DFT results

Within PBEsol, LaLuCu2O2Te2 in P4mm is found to have a stiffness matrix element C13 of 56.73 GPa, a stiffness matrix element C33 of 96.68 GPa, a stiffness matrix element C44 of 8.40 GPa and a Poisson's ratio (Voigt–Reuss–Hill average) of 0.374.
Within PBEsol, HfIrGe in P-6m2, no. 187 is found to have a stiffness matrix element C13 of 107.7 GPa, a stiffness matrix element C33 of 286.0 GPa, a stiffness matrix element C44 of 80.81 GPa, an isotropically averaged Drude plasma energy of 5.006 eV, an unscreened plasma frequency along c of 6.217 eV and an orientation-averaged ρλ product of 10.16 10⁻¹⁶ Ω m².